We ran ωB97X-D3(BJ) on gaseous RhCp(vtms)⁺ (doublet, cation of: (cyclopentadienyl)(vinyltrimethylsilane)rhodium) and found that its Hirshfeld charge q(Rh) is 0.43 e, its Cp ligand charge (Hirshfeld) is 0.27 e, its Hirshfeld charge on the vinyltrimethylsilane ligand is 0.30 e, its unpaired spin population on rhodium from Hirshfeld analysis is 0.57, its integrated spin density on the cyclopentadienyl moiety (Hirshfeld partitioning) is 0.26 and its Hirshfeld spin population on the vinyltrimethylsilane ligand is 0.17.